DFT results

- Ca3N3V (space group No. 63), (001) face, 10.0 Å thick film: HISS ionization potential (IP) 3.51 eV
- AsBiNa6 (space group No. 187), (11-20) face, 7.9 Å thick film: HSE06 hybrid DFT ionization potential (IP) 3.68 eV
- LiO2 (space group No. 61), (001) face, 11.0 Å thick film: vdW-DF3-opt1 ionization potential (IP) 5.09 eV
- S3SeSnTi, neutral vacancy on the Se sublattice (V_Se) (next to 2 Sn and 1 Ti) in a sheet, 36-atom host supercell: r2SCAN meta-GGA (remark: doubtful) ionization potential (IP) 5.67 eV
- BaKSb (space group No. 194), (11-20) face, 11.9 Å thick film: r2SCAN meta-GGA ionization potential (IP) 2.67 eV
- SrAc2S2H4 (space group I4/mmm), (100) surface, 8.3 Å film: HSE06 hybrid DFT ionization potential (IP) 4.55 eV
- N4Nb3V (space group No. 156), (11-20) face, 6.2 Å thick film: HSE06 hybrid DFT ionization potential (IP) 4.17 eV
- CdTe (space group Pnma), (110) surface, 7.9 Å film: v2-sregTM ionization potential (IP) 5.35 eV; vs measured: CdTe (F-43m): ionisation energy 5.79 eV (single crystal, (110) face, 1x1 surface)
- KSbZn (space group No. 187), (11-20) face, 9.0 Å thick film: r2SCAN meta-GGA ionization potential (IP) 3.72 eV
- Cl6CrNaTl2 (space group No. 164), (10-10) face, 17.9 Å thick film: r²SCAN+rVV10 ionization potential (IP) 6.60 eV
- AgCdNaSe2 (space group No. 156), (11-20) face, 6.5 Å thick film: vdW-DF-cx ionization potential (IP) 4.88 eV
- CdPbS3Sn (space group No. 156), (11-20) face, 8.1 Å thick film: r²SCAN+rVV10 ionization potential (IP) 4.82 eV